DFT results

Formula, Case, Method, Remark, Adsorption energy (negative if bound) [eV]
"H2S on Si(100)-(2×1) where every dimer carries one OH on one atom and one H on the other, the OH always on the same side of the row", "undissociated, 0.85 molecules/nm²", rev-vdW-DF2//r2SCAN+rVV10, not checked against measurements, -0.42